Simulation summary

| Compound | Space group | Case | Method | Remark | Result |
|---|---|---|---|---|---|
| H$_{5}$Lu$_{4}$NO$_{2}$ | P$\bar{4}$2m, No. 111 | - | r²SCAN | - | volume 11.4 Å³/atom |
| B$_{2}$S$_{4}$Sr | R$\bar{3}$, No. 148 | - | HSE06 | - | calculated least direct gap 3.94 eV; calculated band gap with spin-orbit coupling 3.94 eV |
| CoGa$_{3}$ | P4$_{2}$/mnm, No. 136 | (1 1 1)-oriented surface | the study of adsorption in HSE06+D4 (starting from r²SCAN+rVV10's structures) | on one of two sides that nearly tie | adsorption energy of H by HSE06+D4 -0.62 eV |
| As$_{2}$Ba$_{4}$Se | Pnma, No. 62 | neutral Se vacancy ($\mathrm{V_{Se}}$), under selenium-rich conditions | r²SCAN | - | formation energy 4.90 eV |